Calculated properties

ScCp adsorbed on Al/Sc-terminated Al3Sc(111) by rev-vdW-DF2 => shortest Sc–Al bond length between adsorbate and surface 2.77 Å, shortest Sc(adsorbate)–Sc(surface) bond length 3.69 Å, largest Sc-C bond length inside the adsorbate 2.48 Å, max. C-C bond length (adsorbate) 1.43 Å